We ran revTPSS on SnSi2O6 in No. 5 ((001) in-plane biaxial strain of -2.4%) and found that its me* is 0.56 m0. When magnesium hafnate in No. 99 is calculated with optB88-vdW, the me* is 0.40 m0. We ran mBJ on Al5P2As2Sb in No. 119 (remark: doubtful) and found that its me* is 0.50 m0. When Hf2ZrTiO8 in No. 25 is calculated with DFT (PBE), the me* is 1.32 m0. We ran mBJ on ordered AlP0.5As0.5 in No. 156 (shear strain of +2.4% between the [1-100] and [0001] directions) (remark: doubtful) and found that its me* is 0.35 m0. When MoSSe in No. 8 ((100) in-plane biaxial strain of -2.4%) is calculated with PBE+D3(BJ) (remark: doubtful), the me* is 0.47 m0. When AlSb in F-43m (+1% uniaxial strain along [111], other dimensions held) is calculated with PBE+D3 (remark: doubtful: the k-points may have missed a band edge, or a crossing of bands), the me* is 0.17 m0. Experimentally, unstrained AlSb (F-43m) has an electron mass of 0.39 m_e (300 K). When YSc2In2N5 in No. 44 ((001) in-plane biaxial strain of +1%) is calculated with r2SCAN meta-GGA, the me* is 0.33 m0. When Pb2ZrSnO6 in No. 123 is calculated with r²SCAN+rVV10, the me* is 0.29 m0. When AlB3N4 in No. 156 ((11-20) in-plane biaxial strain of -1%) is calculated with DFT (PBE), the me* is 0.71 m0. When α-lithium gallate in No. 166 (uniaxial [11-20] strain of -1.2%) is calculated with r2SCAN meta-GGA, the me* is 0.42 m0. When magnesium chloride in No. 136 ((001) in-plane biaxial strain of +2%) is calculated with PBE+D3, the me* is 0.36 m0. We ran revPBE on zirconium oxysulfide in No. 198 and found that its me* is 0.97 m0. We ran DFT (PBE) on ScGaO3 in No. 155 (pressurized to 16 GPa) and found that its me* is 0.50 m0. We ran DFT (PBEsol) on ordered Cd0.8Hg0.2S in No. 82 and found that its me* is 0.08 m0. We ran vdW-DF2 on Li4SiGeO6 in No. 8 (uniaxial [001] strain of -1.2%) and found that its me* is 0.64 m0. We ran r2SCAN meta-GGA on InAlN2 in P3m1 (on the lattice of GaAlN2) and found that its me* is 0.24 m0. When cadmium metastannate in No. 12 ((100) in-plane biaxial strain of -2.4%) is calculated with DFT (PBEsol), the me* is 0.18 m0. We ran DFT (PBEsol) on InGaO3 in R-3 (+1.2% biaxial strain in the (0001) plane) and found that its me* is 0.17 m0. When BaPb2Sn3O9 in No. 123 (uniaxial [110] strain of +3%) is calculated with r²SCAN+rVV10, the me* is 0.24 m0. When Pb2HfSnO6 in No. 25 is calculated with DFT (PBE), the me* is 0.43 m0. When elpasolite cesium silver bismuth bromide (under uniaxial strain of -2.25% in the [111] direction, other dimensions fixed) is calculated with DFT (PBEsol) (remark: doubtful), the me* is 0.28 m0. When W2MoO9 in No. 164 ((0001) in-plane biaxial strain of +3%) is calculated with DFT (PBE) (remark: doubtful: the gap is so narrow that the bands may be inverted), the me* is 0.23 m0. When rubidium hexafluoroarsenate in No. 148 is calculated with r²SCAN+D4, the me* is 0.87 m0. We ran DFT (PBE) on Si2GeO6 in C2 (-0.5% uniaxial strain along [010]) and found that its me* is 0.55 m0. We ran DFT (PBEsol) on Al5InN6 in No. 123 and found that its me* is 0.40 m0. We ran SCAN on lithium indium diselenide in No. 140 and found that its me* is 0.23 m0. When orthorhombic tridymite (SiO2) in C2221 (+1% uniaxial strain along [100], other dimensions held) is calculated with r2SCAN meta-GGA, the me* is 0.55 m0. Experimentally, SiO2 (amorphous) has an electron mass of 0.5 m_e (film, tunnelling effective mass, thermally grown thin oxide, Fowler-Nordheim tunnelling). We ran r2SCAN meta-GGA on Hf2SnO6 in No. 164 and found that its me* is 0.63 m0. When BaHg2Si2Se7 in No. 7 ((001) in-plane biaxial strain of +2%) is calculated with DFT (PBEsol), the me* is 0.31 m0. We ran PBE+D3(BJ) on CdI2-type magnesium iodide ((0001) in-plane biaxial strain of +2%, no out-of-plane cell relaxation) and found that its me* is 0.50 m0. We ran PBE+D3(BJ) on ordered Ga0.25Al0.75N in No. 6 and found that its me* is 0.27 m0.